Simulation summary

formula; space group; method; magnetic moment [μB per atom]
orthorhombic ScLaS₃; Pnma; PBE; 0.00
tetragonal CrZnHgCl₄; I-4; r2SCAN+U; 0.00
orthorhombic Nb₄O₉I₂; Imm2; r2SCAN; 0.00
rhombohedral AgBiTe₂ (silver bismuth ditelluride); R-3m; r2SCAN+D4; 0.00
tetragonal NbTaS; P4mm; r2SCAN+rVV10; 0.00
BaRu2P2; I4/mmm; r2SCAN+rVV10; 0.00
tetragonal CdAgRbTe₂; I-4m2; r2SCAN; 0.00
hexagonal RhLaTe; P6₃mc; r2SCAN; 0.00
L12 TiZn3; Pm-3m; PBE; 0.00
orthorhombic Zn₂IrCa; Cmcm; r2SCAN; 0.00
rhombohedral Mo₂Rb₃Br₉; R3m; r2SCAN+U+rVV10; 0.00
tetragonal Ga₂Co₂Mn₄C; I4/mmm; r2SCAN; 1.64